Simulation summary

monoclinic HfO2 [P21/c], N on O's site next to interstitial Cu, charge +1, spin 1/2, on the O site with 3 Hf at a mean 2.08 Å, about C1 symmetry, nucleus: Cu with 1 N at 1.90 Å, 3 O at 1.94 to 1.95 Å and 2 Hf at 2.52 to 2.54 Å, part of the defect and with the most spin | r²SCAN on HSE06 geometries (remark: transition-metal guests' couplings missed their lab check; the orbital term is left out, and may be large) | axial ⁶³Cu hyperfine coupling b (A∥ = a + 2b) -201 MHz